- Pca2_1 Hf0.5Zr0.5O2(111) ferroelectric capacitor with Pt(111) electrodes under short-circuit boundary conditions, 6 cation planes thick, ordered alloy, fcc Pt strained to fit the film, abrupt single-domain model, polarization counted from cubic fluorite, with 1/2 O removed and 1/2 N added for each outermost cation at its top interface, polarized away from the top interface: LDA on r²SCAN+rVV10 geometries (remark: the same calculation in HSE06 missed its lab check) electron Schottky barrier height with polarization pointing away from the interface 1.74 eV, Φ_n (P pointing toward the interface) 1.97 eV, depth of the valence-band maximum below the electrode Fermi level (P away from the interface) 2.24 eV, p-type SBH (polarization into the interface) 2.01 eV
- (001)-oriented polar orthorhombic Hf0.5Zr0.5O2 (space group Pca2_1) between short-circuited titanium-terminated TiN(111) electrodes, 8 cation planes thick, ordered alloy, rock-salt TiN strained to fit the film, single domain, polarization counted from cubic fluorite, with Sn in place of all the outermost cations at its top interface, polarized away from the top interface: HSE06 band edges on the r²SCAN+rVV10 line-up (remark: this method missed its lab check; an interface reacted; the film became distorted at an interface) electron Schottky barrier height with polarization pointing away from the interface 3.01 eV, Φ_n (P pointing toward the interface) 1.07 eV, depth of the valence-band maximum below the electrode Fermi level (P away from the interface) 2.74 eV, p-type SBH (polarization into the interface) 4.67 eV
- w-Al0.67Sc0.33N(0001) capacitor (Mo(110) electrodes, shorted, V = 0), 8 cation planes thick, ordered alloy with zigzag chains of the rarer cation, bcc Mo strained to fit the film, single domain, with Mg in place of all the outermost cations at its top interface, polarized toward the top interface: RPBE on r²SCAN+rVV10 geometries (remark: the same calculation in HSE06 missed its lab check; an interface reacted) electron Schottky barrier height with polarization pointing away from the interface 0.68 eV, Φ_n (P pointing toward the interface) 0.89 eV, depth of the valence-band maximum below the electrode Fermi level (P away from the interface) 2.16 eV, p-type SBH (polarization into the interface) 1.95 eV
- ferroelectric orthorhombic (Pca2_1) Hf0.5Zr0.5O2(001) sandwiched between RuAl(110) electrodes under short-circuit conditions, 8 ML (cation planes), ordered, CsCl-type RuAl strained in-plane to the film, sharp interfaces, single domain, cubic-fluorite reference for P, 1/2 extra H per terminal cation at the top interface, P toward the top interface: PBEsol with a finer k-mesh on r²SCAN+rVV10 geometries (remark: the same calculation in HSE06 missed its lab check) electron Schottky barrier height with polarization pointing away from the interface 1.42 eV, Φ_n (P pointing toward the interface) 1.67 eV, depth of the valence-band maximum below the electrode Fermi level (P away from the interface) 2.63 eV, p-type SBH (polarization into the interface) 2.37 eV